Simulation summary

Crystal  Case  Functional  Remark  log10(k/s⁻¹) from the adsorbed state at 300 °C  log10(k/s⁻¹) from the adsorbed state at 400 °C
SiO2(101) (α-cristobalite, 4.9 single silanols/nm²)  reaction O-SiH2Me* + H2O → O-SiHMe(OH)* + H2 (co-reactant's ligand exchange; following O-H* + SiH3Me → O-SiH2Me* + H2; the grafted Si is bonded to one O of the surface), 1.63 nm² cell  transition-state theory on r²SCAN+rVV10  this method missed its lab check on barriers  0.2  1.6
(0001)-oriented beta-Si3N4 with surface concentrations of 6.0 NH2/nm2 and 6.0 NH/nm2  reaction N-SiH2(SiH3)* + NH3 → N-SiH2(NH2)* + SiH4 (co-reactant's ligand exchange; following N-H* + Si3H8 → N-SiH2(SiH3)* + SiH4; the grafted Si is bonded to one NH of the surface), 1.50 nm² cell  transition-state theory on rev-vdW-DF2//r²SCAN+rVV10  r2SCAN+rVV10 missed its lab check on barriers  1.9  3.3